Within PBEsol ΔSCF on r²SCAN geometries, Ta on W's site in 2H-WSe2 (space group P63/mmc) (2H polytype, at the measured lattice, charge -1, atom: Se with 2 W at 2.53 Å and 1 Ta at 2.56 Å, 2.6 Å from the defect) (remark: such values missed their lab check, which had only other elements) is found to have a Se 3d XPS chemical shift relative to the defect-free host of -0.58 eV.